First-principles data

orthorhombic ZnNiTi₂ [Pmma]; r2SCAN meta-GGA; magnetic moment per atom: 0.0 μB per atom
V3O7 [I4/mmm]; r2SCAN+U; magnetic moment per atom: 0.1 μB per atom
tetragonal Ti₂Cu₂Eu₂Ba₂O₁₁ [P4/mmm]; r2SCAN+U; magnetic moment per atom: 0.0 μB per atom
trigonal IrRuAlO₆ [P3̄1c]; r2SCAN meta-GGA; magnetic moment per atom: 0.2 μB per atom
orthorhombic IrRhTi₆ [Cmmm]; r2SCAN meta-GGA; magnetic moment per atom: 0.0 μB per atom
tetragonal Mg₂ScY₃ [P4/mmm]; r2SCAN meta-GGA; magnetic moment per atom: 0.0 μB per atom
orthorhombic Co₂MgY₆ [Immm]; r2SCAN meta-GGA; magnetic moment per atom: 0.0 μB per atom
monoclinic TiBi₂Tl₃Te₆ [C2/m]; r2SCAN+rVV10; magnetic moment per atom: 0.1 μB per atom